Simulation summary

formula  symmetry  system  functional  remark  minimum interatomic distance r_min for O-O pairs [Å]  minimum O–Ni nearest-neighbor distance [Å]  minimum O–Al nearest-neighbor distance [Å]  minimum interatomic distance r_min for Ni-Ni pairs [Å]  minimum Ni–Al nearest-neighbor distance [Å]  minimum interatomic distance r_min for Al-Al pairs [Å]
Ni2Al3  P-3m1  randomly placed interstitial O atoms, 6.0 per 100 lattice sites, begun near sites of Ni, with those atoms pushed between the sites instead  GGA-PBEsol  not fully relaxed  2.72  2.96  1.71  2.60  2.32  2.62